First-principles data

Formula & Symmetry & System & Functional & Remark & Electron affinity (EA) [eV] & expt. \\
\hline
Na2Te & Fm-3m & (110) surface, 12.9 Å film & revPBE+D3(BJ) & - & 2.43 & - \\
AlGa₂As₃(0 1 0) & #36 & 6.9 Å thick film & DFT-r2SCAN & - & 3.70 & - \\
wurtzite ZnSe(101̄0) & #186 & 13.8 Å thick film & DFT (LDA) & - & 4.06 & ZnSe (F-43m): electron affinity = 4.09 eV (approximate value) \\
MoSeTe & Pmn21 & sheet, 4 layers & r²SCAN+D3(BJ) & doubtful & 4.98 & - \\